{"compound": "sodium–mercury neutral-atom pair in isolation", "system": "lowest-lying state found, measured from the free-atom dissociation limit", "method": "scalar-relativistic MP2", "remark": "not checked against measurements", "interaction energy (2 Å apart) [eV]": 2.661, "interaction energy (2.2 Å apart) [eV]": 1.320, "interaction energy (2.4 Å apart) [eV]": 0.630, "interaction energy (2.6 Å apart) [eV]": 0.278, "interaction energy (2.8 Å apart) [eV]": 0.103, "interaction energy (3 Å apart) [eV]": 0.017}
{"compound": "an isolated pair of neutral Sn and Ta atoms", "system": "lowest electronic state found, relative to the separate atoms", "method": "scalar-relativistic ωB97M-V", "remark": "not checked against measurements; lacks spin-orbit coupling, which matters here", "interaction energy (1.8 Å apart) [eV]": 9.038, "interaction energy (2 Å apart) [eV]": 2.522, "interaction energy (2.2 Å apart) [eV]": -0.306, "interaction energy (2.4 Å apart) [eV]": -1.388}
{"compound": "rubidium–cadmium neutral-atom pair in isolation", "system": "lowest-lying state found, measured from the free-atom dissociation limit", "method": "scalar-relativistic MP2", "remark": "not checked against measurements", "interaction energy (0.4 Å apart) [eV]": 5103.9, "interaction energy (0.45 Å apart) [eV]": 3590.0, "interaction energy (0.5 Å apart) [eV]": 2599.5, "interaction energy (0.6 Å apart) [eV]": 1481.1, "interaction energy (0.7 Å apart) [eV]": 896.8, "interaction energy (0.8 Å apart) [eV]": 547.8}
{"compound": "zirconium–lanthanum neutral-atom pair in isolation", "system": "lowest-lying state found, measured from the free-atom dissociation limit", "method": "scalar-relativistic MP2", "remark": "not checked against measurements", "interaction energy (0.8 Å apart) [eV]": 632.4, "interaction energy (0.9 Å apart) [eV]": 403.4, "interaction energy (1 Å apart) [eV]": 265.3, "interaction energy (1.1 Å apart) [eV]": 176.1, "interaction energy (1.2 Å apart) [eV]": 117.0, "interaction energy (1.3 Å apart) [eV]": 77.87}
{"compound": "boron–cobalt neutral-atom pair in isolation", "system": "lowest-lying state found, measured from the free-atom dissociation limit", "method": "scalar-relativistic Hartree-Fock", "remark": "not checked against measurements", "interaction energy (0.1 Å apart) [eV]": 9647.3, "interaction energy (0.125 Å apart) [eV]": 6732.3, "interaction energy (0.15 Å apart) [eV]": 4913.0, "interaction energy (0.2 Å apart) [eV]": 2818.3, "interaction energy (0.25 Å apart) [eV]": 1730.6, "interaction energy (0.3 Å apart) [eV]": 1126.5}
{"compound": "cadmium–platinum neutral-atom pair in isolation", "system": "lowest-lying state found, measured from the free-atom dissociation limit", "method": "scalar-relativistic CCSD(T)", "remark": "not checked against measurements", "interaction energy (0.9 Å apart) [eV]": 466.5, "interaction energy (1 Å apart) [eV]": 295.4}
{"compound": "an isolated pair of neutral Cd and Ta atoms", "system": "lowest electronic state found, relative to the separate atoms", "method": "scalar-relativistic ωB97M-V", "remark": "not checked against measurements; lacks spin-orbit coupling, which matters here", "interaction energy (1.8 Å apart) [eV]": 10.37, "interaction energy (2 Å apart) [eV]": 4.970, "interaction energy (2.2 Å apart) [eV]": 2.142, "interaction energy (2.4 Å apart) [eV]": 0.787, "interaction energy (2.6 Å apart) [eV]": 0.170, "interaction energy (2.8 Å apart) [eV]": -0.089}
{"compound": "carbon–aluminum neutral-atom pair in isolation", "system": "lowest-lying state found, measured from the free-atom dissociation limit", "method": "scalar-relativistic ωB97M-V", "remark": "not checked against measurements", "interaction energy (0.3 Å apart) [eV]": 867.0, "interaction energy (0.35 Å apart) [eV]": 608.7, "interaction energy (0.4 Å apart) [eV]": 434.5, "interaction energy (0.45 Å apart) [eV]": 315.1, "interaction energy (0.5 Å apart) [eV]": 232.4, "interaction energy (0.6 Å apart) [eV]": 133.2}